Calculated properties

orthorhombic NiSnSe (nickel tin selenide) (No. 29) by DFT-r2SCAN -> density of states at the Fermi level with spin-orbit coupling 0.12 per eV per atom
tetragonal Ce-Tl-Sn compound CeTl$_{2}$Sn (No. 123) by DFT-r2SCAN -> density of states at the Fermi level with spin-orbit coupling 0.78 per eV per atom
FeCo5Pt6 (Immm) by DFT-r2SCAN -> density of states at the Fermi level with spin-orbit coupling 0.72 per eV per atom, E$_{coh}$ (SOC) 5.06 eV atom⁻¹
tetragonal La$_{2}$Au$_{4}$GaSi$_{3}$ (lanthanum gold gallium silicide) (No. 115) by DFT-r2SCAN -> density of states at the Fermi level with spin-orbit coupling 0.36 per eV per atom
tetragonal Sc-Rh-Pt compound Sc$_{5}$Rh$_{2}$Pt (No. 140) by DFT-r2SCAN -> density of states at the Fermi level with spin-orbit coupling 0.84 per eV per atom, E$_{coh}$ (SOC) 5.34 eV atom⁻¹
monoclinic YbZnF$_{4}$ (ytterbium zinc fluoride) (No. 14) by DFT-r2SCAN -> density of states at the Fermi level with spin-orbit coupling 0.92 per eV per atom
K2TlNpTe4 (P2/m) by r2SCAN+rVV10 -> density of states at the Fermi level with spin-orbit coupling 0.39 per eV per atom
hexagonal La-Ni-Ir compound LaNi$_{2}$Ir$_{3}$ (No. 191) by DFT-r2SCAN -> density of states at the Fermi level with spin-orbit coupling 0.79 per eV per atom, E$_{coh}$ (SOC) 5.82 eV atom⁻¹
monoclinic Ag$_{6}$AuS$_{4}$ (silver gold sulfide) (No. 8) by DFT-r2SCAN -> density of states at the Fermi level with spin-orbit coupling 0.57 per eV per atom
orthorhombic Ca-Pt-Ga compound Ca$_{2}$Pt$_{5}$Ga$_{4}$ (No. 69) by DFT-r2SCAN -> density of states at the Fermi level with spin-orbit coupling 0.28 per eV per atom
tetragonal Ba-Pt-In compound BaPt$_{2}$In$_{2}$ (No. 139) by DFT-r2SCAN -> density of states at the Fermi level with spin-orbit coupling 0.56 per eV per atom
orthorhombic Bi$_{2}$MnPtO$_{8}$ (bismuth manganese platinum oxide) (No. 65) by DFT-r2SCAN -> density of states at the Fermi level with spin-orbit coupling 0.22 per eV per atom